Simulation summary

Task: estimate the hybrid DFT (HSE06) result for a free-standing 2D crystal of MnCaCl4 [P2/m] (2-layer).
Answer: calculated band gap Eg 5.1 eV

Q: What does DFT (PBEsol) give for ScRbGeBr6 [P312]?
A: The G_Hill is 4.93 GPa, the isotropic Young's modulus in the Voigt–Reuss–Hill (VRH) scheme is 13.17 GPa, the elastic constant C11 is 27.25 GPa, the elastic constant C12 is 15.49 GPa and the elastic constant C13 is 9.69 GPa.

Task: estimate the DFT (r2SCAN) result for Sb substituting for Si in MgCu2SiS4 [I-42m] (1 in 4).
Answer: substitution energy E_sub 2.7 eV

Task: estimate the DFT (PBEsol) result for HgBe3Se4 [P-43m].
Answer: electron effective mass m* 0.14 m_e

Task: estimate the HSEsol result for Co2SrN2 [I4/mcm].
Answer: V/N 14 Å^3/atom

Task: estimate the DFT (r2SCAN) result for Ta2Re2W3 [Cm].
Answer: calculated density 18.98 g/cc, mean nearest-neighbor separation 2.736 Å, lattice parameter along the a axis 9.559 Å, lattice constant b 4.481 Å, cell length c 5.280 Å and β (conventional cell) 95.84 °

Task: estimate the DFT (PBEsol) result for Al3InP2Sb2 [C2].
Answer: V/N 26 Å^3/atom

Task: estimate the r2SCAN+rVV10 result for antimony at the arsenic position (site 1 of 2) in Hf2As [P31m] (substituted fraction x = 1/9).
Answer: substitution energy E_sub 1.7 eV

Task: estimate the hybrid DFT (HSE06) result for a (100)-oriented TiNaK2OF5 surface [I4mm] (slab thickness = 8.8 Å).
Answer: IP 8.1 eV

Q: What does DFT (r2SCAN) give for iron at the platinum position in PtLi2H6 [Fm-3m] (substituted fraction x = 1/8)?
A: The lattice parameter along the a axis is 6.678 Å, the ⟨dNN⟩ (dopant site, 6-fold coordination) is 1.566 Å and the relative change in mean atomic volume is -0.564 %.

Q: What does hybrid DFT (HSE06) give for a (11-20)-oriented Pd2La2SiAs surface [P-6m2] (slab thickness = 8.6 Å)?
A: The electronic DOS in a window of about ±0.2 eV centered on the Fermi energy is 0.594 states/eV per atom.

Q: What does optB88-vdW give for a neutral missing selenium atom (site 2 of 4) in Pt2SnHfSe8 [C2/m] (24-atom cell, chemical potentials of the pure elements)?
A: The energy of formation is 1.7 eV.

Q: What does DFT (PBEsol) give for ZnRh5W4 [P4/mmm] (remark: without LO-TO splitting)?
A: The highest optical phonon frequency at Γ is 241 1/cm.

Q: What does AM05 give for a (001)-oriented NbZrSb surface [I4/mmm] (slab thickness = 22.3 Å)?
A: The vacuum work function is 3.1 eV.

Task: estimate the hybrid DFT (HSE06) result for Al3Au3SeS5 [Cm].
Answer: mean S–neighbor distance (4 nearest neighbors) 2.390 Å and mean Se–neighbor distance (4 nearest neighbors) 2.476 Å

Task: estimate the DFT (PBEsol) result for the (11-20) surface of BaCaS2 [P63/mmc] (4.2 Å film).
Answer: calculated band gap Eg 2.4 eV